{"formula": "chalcopyrite cadmium tin phosphide", "sg": "I-42d, no. 122", "case": "shear strain of +2.25% between the [001] and [100] directions", "xc": "HSE06", "remark": "without LO-TO splitting", "highest zone-center phonon [cm⁻¹]": 353}
{"formula": "orthorhombic Ta4Pd", "sg": "Fmmm, no. 69", "xc": "PET-OMAD-S (machine-learned potential)", "remark": "without LO-TO splitting", "highest zone-center phonon [cm⁻¹]": 182}
{"formula": "orthorhombic K2MgH3F", "sg": "Immm, no. 71", "xc": "r²SCAN", "remark": "without LO-TO splitting", "highest zone-center phonon [cm⁻¹]": 1225}
{"formula": "rhombohedral Al7N3Sb4", "sg": "R3, no. 146", "xc": "HSE06", "remark": "without LO-TO splitting", "highest zone-center phonon [cm⁻¹]": 587}